Calculated properties

WV$_{2}$O$_{6}$ in P4$_{2}$/mnm, #136, scandium at the tungsten position, 1 out of 4 by PBEsol => substitution energy -3.92 eV
L12 CrPd$_{3}$, cobalt at the chromium position, 1 out of 8 by r2SCAN (remark: doubtful: it includes the strain energy of another functional's geometry) => substitution energy 0.89 eV